Calculated properties

compound, space group, theory, remark, result
Ta₄SbC₂As, P6̄m2, rev-vdW-DF2, -, density of states N(E) averaged over approximately EF ± 0.2 eV 0.395 states/eV per atom
SO₃, P2₁/c, HSE06+D3(BJ), without LO-TO splitting, maximum zone-center phonon frequency (no LO-TO splitting) 1563 cm-1